Task: estimate the r²SCAN+rVV10 result for C₁₇H₁₂F₁₂N₁₂ [I-4].
Answer: electron DOS mass mde 17 m_e, conduction band effective density of states Nc at 300 K 1.8e+21 per cm³, energy separation to the next conduction band 0.14 eV, mh* 32 m_e, m*_DOS,h 16 m_e and effective DOS Nv (T = 300 K) 1.6e+21 per cm³

Task: estimate the DFT (r2SCAN) result for Rb2HgO2 [I4/mmm].
Answer: electron DOS mass mde 3.0 m_e, conduction band effective density of states Nc at 300 K 1.3e+20 per cm³, energy separation to the next conduction band 1.65 eV, mh* 3.6 m_e, m*_DOS,h 7.0 m_e and effective DOS Nv (T = 300 K) 4.7e+20 per cm³

Q: What does r²SCAN+rVV10 give for ordered KI₀.₂Br₀.₈ [I4/mmm]?
A: The electron DOS mass mde is 0.38 m_e, the conduction band effective density of states Nc at 300 K is 6e+18 per cm³, the energy separation to the next conduction band is 0.60 eV, the mh* is 2.0 m_e, the m*_DOS,h is 3.6 m_e and the effective DOS Nv (T = 300 K) is 1.7e+20 per cm³.

Task: estimate the DFT (r2SCAN) result for Ca₂NpO₅ [Cmcm].
Answer: electron DOS mass mde 16 m_e, conduction band effective density of states Nc at 300 K 1.6e+21 per cm³, spacing of the two lowest conduction bands in the spin channel of the CBM 0.03 eV, mh* 36 m_e, m*_DOS,h 21 m_e and effective DOS Nv (T = 300 K) 2.5e+21 per cm³

Task: estimate the r²SCAN+U result for BiCrO₃ [R3c].
Answer: electron DOS mass mde 1.2 m_e, conduction band effective density of states Nc at 300 K 3.2e+19 per cm³, spacing of the two lowest conduction bands in the spin channel of the CBM 0.17 eV, mh* 2.3 m_e, m*_DOS,h 7.6 m_e and effective DOS Nv (T = 300 K) 5.3e+20 per cm³

Q: What does r²SCAN+U give for Na3Ni2SnO6 [P-1]?
A: The electron DOS mass mde is 5.4 m_e, the conduction band effective density of states Nc at 300 K is 3.2e+20 per cm³, the spacing of the two lowest conduction bands in the spin channel of the CBM is 0.02 eV, the energy separation to the opposite-spin conduction band minimum is 1.89 eV, the mh* is 4.4 m_e and the m*_DOS,h is 4.5 m_e.

Q: What does r²SCAN+rVV10 give for Fr₂LuInI₆ [Fm-3m]?
A: The electron DOS mass mde is 0.99 m_e, the conduction band effective density of states Nc at 300 K is 2.5e+19 per cm³, the energy separation to the next conduction band is 0.36 eV, the mh* is 0.58 m_e, the m*_DOS,h is 1.4 m_e and the effective DOS Nv (T = 300 K) is 4.3e+19 per cm³.

Q: What does DFT (r2SCAN) give for HoIrF7 [P21]?
A: The electron DOS mass mde is 14 m_e, the conduction band effective density of states Nc at 300 K is 1.4e+21 per cm³, the spacing of the two lowest conduction bands in the spin channel of the CBM is 0.00 eV, the energy separation to the opposite-spin conduction band minimum is 2.44 eV, the mh* is 31 m_e and the m*_DOS,h is 15 m_e.

Q: What does DFT (r2SCAN) give for Sr₃Mn₂N₄ [Pnna]?
A: The electron DOS mass mde is 6.6 m_e, the conduction band effective density of states Nc at 300 K is 4.2e+20 per cm³, the spacing of the two lowest conduction bands in the spin channel of the CBM is 0.00 eV, the mh* is 1.6 m_e, the m*_DOS,h is 1.6 m_e and the effective DOS Nv (T = 300 K) is 5.2e+19 per cm³.

Task: estimate the r²SCAN+rVV10 result for Ba₈RhAs₃Br₄ [R-3m].
Answer: electron DOS mass mde 2.1 m_e, conduction band effective density of states Nc at 300 K 7.6e+19 per cm³, energy separation to the next conduction band 0.00 eV, mh* 4.9 m_e, m*_DOS,h 11 m_e and effective DOS Nv (T = 300 K) 9.2e+20 per cm³

Task: estimate the r²SCAN+rVV10 result for NaRhCl₄ [C2/c].
Answer: electron DOS mass mde 10 m_e, conduction band effective density of states Nc at 300 K 7.9e+20 per cm³, energy separation to the next conduction band 0.00 eV, mh* 5.7 m_e, m*_DOS,h 9.1 m_e and effective DOS Nv (T = 300 K) 6.9e+20 per cm³

Task: estimate the DFT (r2SCAN) result for PbY₂CdO₆ [R3].
Answer: electron DOS mass mde 0.47 m_e, conduction band effective density of states Nc at 300 K 8.2e+18 per cm³, energy separation to the next conduction band 3.42 eV, mh* 4.4 m_e, m*_DOS,h 8.6 m_e and effective DOS Nv (T = 300 K) 6.4e+20 per cm³

Task: estimate the r²SCAN+U result for SrAmTiO₄ [I4mm].
Answer: electron DOS mass mde 3.4 m_e, conduction band effective density of states Nc at 300 K 1.6e+20 per cm³, spacing of the two lowest conduction bands in the spin channel of the CBM 0.25 eV, mh* 30 m_e, m*_DOS,h 15 m_e and effective DOS Nv (T = 300 K) 1.4e+21 per cm³

Q: What does r²SCAN+U give for Ba3U2NpO9 [C2/m]?
A: The electron DOS mass mde is 8.9 m_e, the conduction band effective density of states Nc at 300 K is 6.7e+20 per cm³, the spacing of the two lowest conduction bands in the spin channel of the CBM is 0.05 eV, the mh* is 4.7 m_e, the m*_DOS,h is 4.2 m_e and the effective DOS Nv (T = 300 K) is 2.2e+20 per cm³.

Task: estimate the DFT (r2SCAN) result for PrSc3S6 [P21/m].
Answer: electron DOS mass mde 0.90 m_e, conduction band effective density of states Nc at 300 K 2.1e+19 per cm³, energy separation to the next conduction band 0.58 eV, mh* 0.66 m_e, m*_DOS,h 0.81 m_e and effective DOS Nv (T = 300 K) 1.8e+19 per cm³

Task: estimate the DFT (r2SCAN) result for ordered Li₂Se₀.₅S₀.₅ [P4/mmm].
Answer: electron DOS mass mde 0.39 m_e, conduction band effective density of states Nc at 300 K 6.2e+18 per cm³, energy separation to the next conduction band 0.28 eV, mh* 1.0 m_e, m*_DOS,h 2.6 m_e and effective DOS Nv (T = 300 K) 1.1e+20 per cm³

Q: What does r²SCAN+rVV10 give for Cs₂HfIBr₅ [I4mm]?
A: The electron DOS mass mde is 5.0 m_e, the conduction band effective density of states Nc at 300 K is 2.8e+20 per cm³, the energy separation to the next conduction band is 0.00 eV, the mh* is 1.2 m_e, the m*_DOS,h is 2.3 m_e and the effective DOS Nv (T = 300 K) is 8.8e+19 per cm³.

Q: What does DFT (r2SCAN) give for Bi₂CuPdO₆ [P2₁/c]?
A: The electron DOS mass mde is 2.3 m_e, the conduction band effective density of states Nc at 300 K is 9e+19 per cm³, the spacing of the two lowest conduction bands in the spin channel of the CBM is 0.00 eV, the mh* is 3.0 m_e, the m*_DOS,h is 6.9 m_e and the effective DOS Nv (T = 300 K) is 4.5e+20 per cm³.

Q: What does r²SCAN+rVV10 give for BaLaAuTe₂S [Cmcm]?
A: The electron DOS mass mde is 0.66 m_e, the conduction band effective density of states Nc at 300 K is 1.3e+19 per cm³, the energy separation to the next conduction band is 0.00 eV, the mh* is 0.53 m_e, the m*_DOS,h is 0.65 m_e and the effective DOS Nv (T = 300 K) is 1.3e+19 per cm³.

Q: What does r²SCAN+U give for Y2VO5 [C2/c]?
A: The electron DOS mass mde is 12 m_e, the conduction band effective density of states Nc at 300 K is 1e+21 per cm³, the spacing of the two lowest conduction bands in the spin channel of the CBM is 0.00 eV, the energy separation to the opposite-spin conduction band minimum is 0.69 eV, the mh* is 10 m_e and the m*_DOS,h is 6.2 m_e.

Q: What does DFT (r2SCAN) give for SrMgCu₂H₆ [C2/c]?
A: The electron DOS mass mde is 0.41 m_e, the conduction band effective density of states Nc at 300 K is 6.7e+18 per cm³, the energy separation to the next conduction band is 1.16 eV, the mh* is 0.79 m_e, the m*_DOS,h is 0.75 m_e and the effective DOS Nv (T = 300 K) is 1.6e+19 per cm³.

Task: estimate the DFT (r2SCAN) result for PbUV2O9 [P21/c].
Answer: electron DOS mass mde 33 m_e, conduction band effective density of states Nc at 300 K 4.7e+21 per cm³, energy separation to the next conduction band 0.00 eV, mh* 3.2 m_e, m*_DOS,h 3.7 m_e and effective DOS Nv (T = 300 K) 1.8e+20 per cm³

Q: What does DFT (r2SCAN) give for Cs₂Sn(IO₃)₆ [R-3]?
A: The electron DOS mass mde is 1.3 m_e, the conduction band effective density of states Nc at 300 K is 3.7e+19 per cm³, the energy separation to the next conduction band is 0.19 eV, the mh* is 9.3 m_e, the m*_DOS,h is 13 m_e and the effective DOS Nv (T = 300 K) is 1.1e+21 per cm³.

Q: What does r²SCAN+U+rVV10 give for Sr₂CrO₃Br [P4/nmm]?
A: The electron DOS mass mde is 3.8 m_e, the conduction band effective density of states Nc at 300 K is 1.8e+20 per cm³, the spacing of the two lowest conduction bands in the spin channel of the CBM is 0.01 eV, the mh* is 3.7 m_e, the m*_DOS,h is 6.6 m_e and the effective DOS Nv (T = 300 K) is 4.2e+20 per cm³.